{"compound": "NaLiTa2O4", "space_group": "R3m", "method": "DFT-r2SCAN", "hydrostatic piezoelectric coefficient [pC/N]": 0.5, "least principal strain coefficient in a field along the polar axis [pC/N]": -0.3, "largest piezoelectric shear coefficient [pC/N]": 20.1, "largest coupling of a shear thickness vibration [%]": 9.8}
{"compound": "NaBaAlH6", "space_group": "#216", "method": "DFT-r2SCAN", "hydrostatic piezoelectric coefficient [pC/N]": 0.0, "largest piezoelectric shear coefficient [pC/N]": 19.6, "largest coupling of a shear thickness vibration [%]": 5.8}
{"compound": "B3 MgS", "method": "DFT-r2SCAN", "hydrostatic piezoelectric coefficient [pC/N]": 0.0, "largest piezoelectric shear coefficient [pC/N]": 9.4, "largest coupling of a shear thickness vibration [%]": 4.9}
{"compound": "Na2LiNb3O9", "space_group": "#158", "method": "DFT-r2SCAN", "hydrostatic piezoelectric coefficient [pC/N]": 13.1, "least principal strain coefficient in a field along the polar axis [pC/N]": -0.2, "largest piezoelectric shear coefficient [pC/N]": 164.1, "largest coupling of a shear thickness vibration [%]": 66.5}
{"compound": "Na3AsS3", "space_group": "#161", "method": "DFT-r2SCAN", "hydrostatic piezoelectric coefficient [pC/N]": 23.1, "least principal strain coefficient in a field along the polar axis [pC/N]": -5.0, "largest piezoelectric shear coefficient [pC/N]": 29.3, "largest coupling of a shear thickness vibration [%]": 8.6}
{"compound": "Lu3CuSiS7", "space_group": "#173", "method": "DFT-r2SCAN", "hydrostatic piezoelectric coefficient [pC/N]": 15.1, "least principal strain coefficient in a field along the polar axis [pC/N]": -16.8, "largest piezoelectric shear coefficient [pC/N]": 52.2, "largest coupling of a shear thickness vibration [%]": 23.5}
{"compound": "Hg(OH)F", "space_group": "#31", "method": "r2SCAN+rVV10", "hydrostatic piezoelectric coefficient [pC/N]": 2.9, "least principal strain coefficient in a field along the polar axis [pC/N]": -6.1, "largest piezoelectric shear coefficient [pC/N]": 14.2, "largest coupling of a shear thickness vibration [%]": 2.0}
{"compound": "AgPbBr3", "space_group": "#161", "method": "r2SCAN+rVV10", "hydrostatic piezoelectric coefficient [pC/N]": 17.1, "least principal strain coefficient in a field along the polar axis [pC/N]": -21.7, "largest piezoelectric shear coefficient [pC/N]": 49.8, "largest coupling of a shear thickness vibration [%]": 4.5}
{"compound": "LiCdPS4", "space_group": "#82", "method": "DFT-r2SCAN", "hydrostatic piezoelectric coefficient [pC/N]": 0.0, "largest piezoelectric shear coefficient [pC/N]": 22.8, "largest coupling of a shear thickness vibration [%]": 2.6}
{"compound": "Sm3WO6(BO3)", "space_group": "P63", "method": "DFT-r2SCAN", "hydrostatic piezoelectric coefficient [pC/N]": 3.2, "least principal strain coefficient in a field along the polar axis [pC/N]": 0.8, "largest piezoelectric shear coefficient [pC/N]": 9.1, "largest coupling of a shear thickness vibration [%]": 3.8}
{"compound": "InPS4", "space_group": "Pc", "method": "r2SCAN+rVV10", "hydrostatic piezoelectric coefficient [pC/N]": 1.0, "largest piezoelectric shear coefficient [pC/N]": 20.3, "largest coupling of a shear thickness vibration [%]": 5.9}
{"compound": "Sn3(PO4)F3", "space_group": "R3", "method": "DFT-r2SCAN", "hydrostatic piezoelectric coefficient [pC/N]": 22.0, "largest piezoelectric shear coefficient [pC/N]": 79.9, "largest coupling of a shear thickness vibration [%]": 27.2}